Simulation summary

* Ru(0001) covered by a quarter monolayer of hcp-hollow O in a (2×2) structure, band of the bend of CH bonded to two C and Ru (mixed with the C-C stretch of CH bonded to two C and Ru; the highest in wavenumber of 5 such; 3 modes per cell) at the reacting site after the step RuCp2 → C10H9Ru* + H* (RuCp2 dissociates at a C-H bond of a ring), slab model with a cell area of 1.0 nm²: r2SCAN+rVV10 (remark: such values missed their lab check in r2SCAN+rVV10; the product may have lower forms) harmonic wavenumber (intensity-weighted mean) 1429 cm-1, harmonic wavenumber with D in place of H 1320 cm-1
* monoclinic HfO$_2$ in P2$_1$/c, La on the Hf site adjacent to W on the Hf site, charge -2, spin 3/2, about C1 symmetry, nucleus: Hf with 7 O at 2.03 to 2.27 Å, 3.35 Å from the atom with the most spin: r2SCAN on HSE06 geometries (remark: hardly checked against measurements for such a metal; the isotropic part lacks core polarization) isotropic ¹⁷⁷Hf hyperfine coupling a 5.33 MHz, axial ¹⁷⁷Hf hyperfine coupling b (A∥ = a + 2b) -0.22 MHz
* magnesium in place of an ruthenium atom in amorphous Ru$_{80}$P$_{20}$, mean value over the sites sampled: PBEsol on r2SCAN geometries (remark: the same calculation in r2SCAN missed its lab check; a learned potential made the glass; other atoms move most in some hops; some hops end in hardly any well; only 2 sites gave a value; sites were chosen for an easy hop of the host's atom) activation energy of the vacancy hop relative to Ru's own (barrier difference less binding) -1.13 eV
* cubic CaF$_2$ in Fm-3m, interstitial Si atom, ground-state configuration along the migration path: r²SCAN (remark: a rival form or path lies close; not checked against measurements) relaxation volume (charge 0) 32.6 Å³
* AlN, Sn on the Al site, charge 0, spin 1/2, about Cs symmetry, nucleus: Al with 4 N at 1.88 to 1.89 Å, 3.06 Å from the atom with the most spin, mean of 2 alike: DD-PBE0 on HSE06 geometries (remark: this charge is never the stable one) quadrupole coupling eQVzz/h of ²⁷Al -2.11 MHz, net spin on the atom (in its Voronoi cell) 0.002 electrons
* Al–CH$_3$ bond cleavage in adsorbed Al(CH$_3$) to give adsorbed fragments on Pt(111): optB88-vdW//rev-vdW-DF2 (remark: the same calculation in rev-vdW-DF2 missed its lab check; a much lower path may exist) activation barrier from the adsorbed reactant 1.19 eV
* low quartz (SiO$_2$), Hf on the Si site adjacent to an interstitial Na atom, charge 0, spin 1/2, about C1 symmetry, nucleus: Si with 4 O at 1.58 to 1.64 Å, 3.52 Å from the atom with the most spin: HSE06 (remark: this charge is never the stable one; the isotropic part lacks core polarization) principal ²⁹Si hyperfine value (smallest in size) -6.72 MHz, principal ²⁹Si hyperfine value (middle in size) -7.11 MHz, principal ²⁹Si hyperfine value (largest in size) -9.17 MHz
* AlSb in F-43m, Pt on Al's site, with the pure elements as reservoirs: r2SCAN+rVV10 with HSE06 band edges (remark: not checked against measurements) formation energy with Fermi level in mid gap 1.69 eV, most stable charge with Fermi level in mid gap -1 e